First-principles data

[LDA] ordered In₀.₇₅Ga₀.₂₅Se (space group P1, No. 1), point defect V_{Se}⁰ (site 2 of 8), 32-atom supercell: theoretical largest energy gap near the Fermi level = 0.381 eV, theoretical HOMO-LUMO gap = 0.381 eV
[HSE06] SrGaN(110) surface (space group P4/nmm, No. 129), slab thickness = 10.7 Å: theoretical E_g = 0.00 eV
[PBEsol] RuCoCu₂ (space group P4/mmm, No. 123), point defect Ag_{Ru}, 1/9 substitution (remark: doubtful): total spin moment per cell = 18.09 μB
[HSEsol+SOC] ordered PdTeSe₀.₅S₀.₅ (space group P2₁, No. 4): theoretical largest energy gap near the Fermi level = 0.495 eV, theoretical HOMO-LUMO gap = 0.495 eV
[HSE06] Y₈FeGa₂(110) surface (space group C2/m, No. 12), slab thickness = 4.8 Å (remark: doubtful: it includes the strain energy of another functional's geometry): surface energy σ = 0.89 J/m^2
[TM] GaAl₃B₄CN₇ (space group P1, No. 1), pair in the middle configuration (remark: doubtful: it includes the strain energy of another functional's geometry): pair interaction energy E_int (negative values indicate attraction) = -3.845 eV
[HISS] Pt₉CuZn₂ (space group P4/mmm, No. 123), point defect Mg_{Zn}, 1/8 substitution: density of states within about 0.4 eV of the Fermi energy = 0.575 states/eV per atom
[OFR2] Ba₂As (space group I4/mmm, No. 139), point defect Sn_{As}, 1/10 substitution: density of states within about 0.4 eV of the Fermi energy = 0.510 states/eV per atom